Calculations on Al on Zr's site next to W on Hf's site in HfZrO4 (space group Pc) (polar orthorhombic phase, Hf and Zr in alternate (001) planes, charge -2, spin 3/2, about C1 symmetry, nucleus: Zr with 7 O at 2.05 to 2.24 Å, 3.42 Å from the atom with the most spin) with HSE06 (remark: not checked against measurements) yield a ⁹¹Zr nuclear quadrupole coupling constant (NQCC) of 17.0 MHz and an EFG asymmetry parameter η of 0.80.